First-principles data

According to MACE-MPA-0 (machine-learned potential), MnFePt6Ni (space group Fmm2) has an average volume per atom of 14.7 A^3/atom.

At the r²SCAN level, BaSrAl4S8 (space group C222) shows an average electron effective mass of 0.71 m_0.

At the TASK level, Nb5WCN5 (space group Cm) shows an average DOS within approximately ±0.4 eV of the Fermi level of 0.187 states/eV per atom.

According to r²SCAN, L21 TaCo2Al(110) surface (4.2 Å film) has an average DOS within approximately ±0.2 eV of the Fermi level of 0.805 states/eV per atom, a spin polarization around the Fermi energy of -1.88 % and a maximum site-projected spin moment of 0.959 Bohr magnetons.

According to HSE06, the (010) surface of Ba4Sr2Ca3 (space group C2/m) (7.0 Å film) has a calculated band gap of 0.00 eV.

At the r²SCAN level, Zn2Ti3O8 (space group C2/m) shows a unit-cell edge length a of 10.19 angstrom, a b of 6.000 angstrom and a c lattice constant of 5.073 angstrom.

According to HSE06, Cs2SrGe2Se4 (space group C2/m) has a calculated band gap of 1.23 eV.

According to r²SCAN, a Cl_{O} center (next to 6 Ba) in Ba3NiO4 (space group R-3c) (1 in 16) (remark: doubtful: the run may have ended in a false, metastable or unconverged electronic or spin state) has a maximum site-projected spin moment of 1.367 Bohr magnetons.

According to HSEsol, MoW3ReS9Te (space group Cm) has a magnetic moment per atom of 0.07 μ_B/atom.

According to rev-vdW-DF2, a Ga_{In} center (site 1 of 2) in In2Al4N5As (space group P3m1) (1 in 6) has a calculated HOMO-LUMO gap of 0.000 eV.

According to vdW-DF3-opt2, Ge3Si2C(100) surface (space group I-4m2) (7.4 Å film, hydrogen-capped) has an IP of 4.22 eV.

At the r²SCAN+rVV10 level, Mg2TaN3(010) surface (space group C2/m) (13.9 Å film) shows an IP of 4.72 eV.

At the SevenNet-l3i5 (machine-learned potential) level, V4Cr3Ru (space group Pmmm) shows an average volume per atom of 12.8 A^3/atom.

According to r²SCAN+SOC, SrAuIn(100) surface (space group Pnma) (7.7 Å film) has a work function of 3.67 eV.

At the GGA-PBEsol level, GdPdBi(110) surface (space group F-43m) (4.7 Å film) shows a specific surface energy of 1.06 J m-2.

According to SevenNet-0 (machine-learned potential), Cs2TlH3F6 (space group C2/m) has a highest zone-center phonon frequency of the computed cell of 1571 cm⁻¹ and a mixing enthalpy with respect to R-3m CsHF2 and R-3m TlHF2 of -0.259 meV/atom.

According to MS2, ordered HfTa2Si1.5Ge0.5 (space group Amm2) (remark: doubtful: it includes the strain energy of another functional's geometry) has a mixing enthalpy with respect to P4/mbm HfTa2Si2 and P4/mbm HfTa2Ge2 of 0.052 meV/atom.

At the GGA-PBEsol level, MgBeSn2As4 (space group I-4) shows an elastic constant C13 of 44.93 GPa, an elastic constant C33 of 91.62 GPa, an elastic constant C44 of 38.18 GPa, a Poisson's ratio (Hill) of 0.285, a polycrystalline longitudinal sound velocity of 4.496 km s⁻¹ and an isotropic aggregate VS of 2.465 km s⁻¹.

At the r²SCAN level, Zr3Sn (space group Pm-3m) shows an average DOS within approximately ±0.4 eV of the Fermi level of 1.115 states/eV per atom.

At the PET-MAD-S 1.6 (machine-learned potential) level, Tl2PtCl4Br2 (space group I4/mmm) shows a bulk modulus B of 17 GPa.

According to r²SCAN+D4, the (110) surface of BaCaAu2 (space group P4/mmm) (10.6 Å film) (remark: doubtful) has an average DOS within approximately ±0.2 eV of the Fermi level of 0.677 states/eV per atom.

According to r²SCAN, a neutral Al vacancy in Nb2Mo4IrAl (space group Pm) (32-atom cell) has an average DOS within approximately ±0.4 eV of the Fermi level of 0.963 states/eV per atom.

At the r²SCAN+rVV10 level, NaTl2CrCl6 (space group P-3m1) shows a calculated band gap of 2.50 eV.

At the r²SCAN+rVV10 level, Cu2ZnSiSSe3(010) surface (space group Cm) (15.4 Å film) shows an E_vac − E_CBM of 4.06 eV.

At the r²SCAN level, Sr4Mg3Al(110) surface (space group P4/mmm) (8.6 Å film) shows a specific surface energy of 0.56 J m-2.

At the GGA-PBEsol level, the (001) surface of NiSbO2 (space group C2221) (9.8 Å film) shows a work function of 5.36 eV.

According to GGA-PBEsol, TiRh2 (space group Cmmm) has an average DOS within approximately ±0.2 eV of the Fermi level of 0.693 states/eV per atom.

According to HISS, a slab model of the (100) surface of Fe3Ir (about 8 Å thick ({0001} on the underlying hexagonal axes), with Mn for the outermost Fe) has a calculated band gap of 0.00 eV.

At the r²SCAN level, a W_{Zr} center in ZrTa2Si2 (space group P4/mbm) (1 in 6) shows an average DOS within approximately ±0.4 eV of the Fermi level of 0.391 states/eV per atom.

According to LDA, the (11-20) surface of CoNiSn4 (space group R-3m) (6.5 Å film) has a work function of 4.65 eV.

At the GGA-PBEsol level, a neutral v_{Br} center in Cs2NaInBr6 (space group Fm-3m) (30-atom cell, from the pure elements) shows a defect formation enthalpy ΔHf of 2.35 eV.

At the vdW-DF3-opt1 level, Ti4SiC2As (space group P-6m2) shows an average DOS within approximately ±0.2 eV of the Fermi level of 0.455 states/eV per atom.